Calculated properties

Formula & Symmetry & Functional & Result \\
\hline
rhombohedral Ni3Y2Ge & R-3m & r2SCAN & Ge 4p orbital occupancy per atom 3.1; occupied Ge 4p band centre relative to E_F -3.69 eV \\
tetragonal Ir2Hf2Mg & P4/mbm & r2SCAN & Hf 5d orbital occupancy per atom 3.1; occupied Hf 5d band centre relative to E_F -2.94 eV; Ir 5d orbital occupancy per atom 8.0; occupied Ir 5d band centre relative to E_F -3.14 eV \\
tetragonal Sn2InY2 & P4/mbm & r2SCAN & Sn 5s orbital occupancy per atom 1.3; occupied Sn 5s band centre relative to E_F -7.93 eV; Sn 5p orbital occupancy per atom 2.9; occupied Sn 5p band centre relative to E_F -2.92 eV \\
tetragonal Ga2ZnAg & P4/mmm & r2SCAN & Ag 4d orbital occupancy per atom 9.8; occupied Ag 4d band centre relative to E_F -5.56 eV; Zn 3d orbital occupancy per atom 10; occupied Zn 3d band centre relative to E_F -7.94 eV; Ga 4s orbital occupancy per atom 1.3; occupied Ga 4s band centre relative to E_F -6.13 eV \\
tetragonal Sn4IrNi3Sc2 & P-4m2 & r2SCAN & Sn 5s orbital occupancy per atom 1.4; occupied Sn 5s band centre relative to E_F -8.18 eV; Sn 5p orbital occupancy per atom 3.0; occupied Sn 5p band centre relative to E_F -3.57 eV \\
tetragonal GaPdSb & P4_2/mmc & r2SCAN & Sb 5s orbital occupancy per atom 1.6; occupied Sb 5s band centre relative to E_F -9.61 eV; Sb 5p orbital occupancy per atom 3.1; occupied Sb 5p band centre relative to E_F -4.00 eV \\
tetragonal Pd3ZrSc2 & P4/mmm & r2SCAN & Sc 3d orbital occupancy per atom 1.7; occupied Sc 3d band centre relative to E_F -2.50 eV; Zr 4d orbital occupancy per atom 3.0; occupied Zr 4d band centre relative to E_F -2.16 eV; Pd 4d orbital occupancy per atom 9.3; occupied Pd 4d band centre relative to E_F -3.71 eV \\
orthorhombic Cd4Cu7As & Pnnm & r2SCAN & As 4p orbital occupancy per atom 4.4; occupied As 4p band centre relative to E_F -4.34 eV \\
hexagonal GaIr3Zr2 & P6_3/mmc & r2SCAN & Zr 4d orbital occupancy per atom 2.9; occupied Zr 4d band centre relative to E_F -2.84 eV; Ir 5d orbital occupancy per atom 8.0; occupied Ir 5d band centre relative to E_F -3.31 eV; Ga 4s orbital occupancy per atom 1.1; occupied Ga 4s band centre relative to E_F -7.91 eV \\
cubic ordered Zr0.5Ti0.5Co2 & F-43m & r2SCAN & Zr 4d orbital occupancy per atom 3.3; occupied Zr 4d band centre relative to E_F -2.76 eV; Ti 3d orbital occupancy per atom 2.9; occupied Ti 3d band centre relative to E_F -2.14 eV; Co 3d orbital occupancy per atom 7.8; occupied Co 3d band centre relative to E_F -2.68 eV \\
triclinic CoS2O8 & P1 & r2SCAN+U & Co 3d orbital occupancy per atom 6.8; centroid of the occupied Co 3d PDOS (E_VBM = 0) -4.89 eV; S 3p orbital occupancy per atom 1.2; centroid of the occupied S 3p PDOS (E_VBM = 0) -6.20 eV; O 2p orbital occupancy per atom 4.8; centroid of the occupied O 2p PDOS (E_VBM = 0) -3.18 eV \\
NiAsO4·H2O & C2/c & r2SCAN+U & As 4p orbital occupancy per atom 1.2; centroid of the occupied As 4p PDOS (E_VBM = 0) -4.74 eV; O 2p orbital occupancy per atom 5.0; centroid of the occupied O 2p PDOS (E_VBM = 0) -2.93 eV \\